{"formula": "LiMgPtSb", "sg": "No. 216", "xc": "r2SCAN", "net magnetization [μB per atom]": 0.00}
{"formula": "Li₂LuAg", "sg": "No. 225", "xc": "r2SCAN", "net magnetization [μB per atom]": 0.21}